monoclinic Ga4Al3N5P2 [Cm], V_N⁰ (site 5 of 5), supercell size: 28 atoms, reference: pure elements / r2SCAN / energy of formation 3.55 eV
tetragonal Ca2Cu3ZnGe4 [P-4m2], Cu_Ge⁰ (site 2 of 3), supercell size: 30 atoms, reference: pure elements / r²SCAN+SOC (remark: doubtful: it includes the strain energy of another functional's geometry) / energy of formation 0.33 eV
Ti5WMn4 [P4/mmm] / HSEsol / density of states within about 0.2 eV of the Fermi energy 0.857 states/eV per atom
Cs2Rb2Na8As3P [Fmm2] / rMS-RPBEl / electron effective mass 0.15 m₀